Crystal & Space group & System & Method & Remark & Substitution energy [eV] \\
\hline
BaMgLaRuO6 & I-4 & Cs substituting for Ba, 1 in 4 & DFT (LDA) & not the ground state; doubtful: it includes the strain energy of another functional's geometry & 3.80 \\
LaO$_{2}$ & No. 2 & chlorine substitutional on oxygen (site 3 of 3), substitution level 1/18 & DFT-HSE06 & doubtful: the cell isn't fully relaxed & -1.26 \\
ZrSbSe & No. 12 & germanium substitutional on antimony, substitution level 1/10 & DFT-PBEsol & - & 0.12 \\
Ta$_{2}$Si (ditantalum silicide) & No. 140 & ruthenium substitutional on tantalum, substitution level 1/16 & N12 & doubtful: it includes the strain energy of another functional's geometry & 0.44 \\
Zn2GeSiP4 & I-4 & B substituting for Si, 1 in 4 & OFR2 & doubtful: it includes the strain energy of another functional's geometry & 1.15 \\
D88 Zr$_{5}$Si$_{3}$ & - & niobium substitutional on zirconium (8-fold site), substitution level 1/20 & PET-OMat-S (machine-learned potential) & - & 0.10 \\
La3MnGaS7 & P63 & As substituting for S (site 1 of 3), 1 in 14 & DFT-PBEsol & not the ground state & 2.58 \\
ordered W$_{0.6}$Mo$_{0.4}$Ge$_{0.4}$Si$_{1.6}$ & No. 12 & zinc substitutional on germanium, substitution level 1/6 & DFT-r2SCAN & - & 0.31 \\
chalcopyrite copper indium disulfide & No. 122 & strontium substitutional on indium, substitution level 1/8 & DFT-r2SCAN & - & -1.58 \\
Ga$_{6}$Te$_{3}$SeS$_{2}$ & No. 8 & tin substitutional on gallium (site 4 of 6), substitution level 1/18 & r2SCAN+D3(BJ) & doubtful & 1.43 \\
ScCoSn4 & Fmmm & Fe substituting for Co, 1 in 4 & DFT-r2SCAN & doubtful: the cells may be in different spin or electronic states, so their differences needn't come from the stated change & 0.26 \\
AlAg$_{2}$Y & No. 225 & gold substitutional on silver, substitution level 1/32 & r2SCAN+D3(BJ)+SOC & - & -0.93 \\
ordered Ta$_{0.375}$Nb$_{0.625}$P & No. 38 & titanium substitutional on niobium (site 3 of 4), substitution level 1/10 & DFT-PBEsol & - & -0.13 \\
CdI2-type hafnium(IV) telluride & - & antimony substitutional on tellurium, substitution level 1/18 & optB88-vdW & doubtful: it includes the strain energy of another functional's geometry & 1.28 \\
PdRuF6 & R-3 & Fe substituting for Ru, 1 in 4 & DFT-PBEsol & - & -1.79 \\
A15 RhCr$_{3}$ & - & ruthenium substitutional on rhodium, substitution level 1/8 & DFT-r2SCAN & doubtful: the cells may be in different spin or electronic states, so their differences needn't come from the stated change & -0.03 \\
InGa7P2As6 & Cm & Bi substituting for As (site 3 of 6), 1 in 12 & optB88-vdW & doubtful: it includes the strain energy of another functional's geometry & 1.11 \\
AuPd$_{8}$Y$_{3}$ & No. 8 & copper substitutional on palladium (site 4 of 4), substitution level 1/24 & WC & doubtful: it includes the strain energy of another functional's geometry & 0.30 \\
double perovskite strontium aluminum tantalate & - & gadolinium substitutional on tantalum, substitution level 1/4 & DFT-r2SCAN & doubtful: it includes the strain energy of another functional's geometry & 6.02 \\
Bi$_{5}$GaBa$_{2}$ & No. 107 & aluminum substitutional on gallium, substitution level 1/4 & PET-OMAD-S (machine-learned potential) & - & 0.40 \\
CdLiRb$_{2}$F$_{6}$ & No. 225 & magnesium substitutional on lithium, substitution level 1/4 & DFT-PBEsol & - & -5.06 \\
CsHF & No. 12 & oxygen substitutional on fluorine, substitution level 1/8 & PBEsol+D3 & doubtful: it includes the strain energy of another functional's geometry & 3.98 \\
InVO$_{4}$ (indium orthovanadate) & No. 63 & aluminum substitutional on vanadium, substitution level 1/6 & DFT-HSE06 & doubtful: two programs disagree under PBEsol & 4.01 \\
LiSb$_{3}$O$_{8}$ & No. 14 & palladium substitutional on lithium, substitution level 1/4 & DFT (LDA) & doubtful: it includes the strain energy of another functional's geometry & 4.59 \\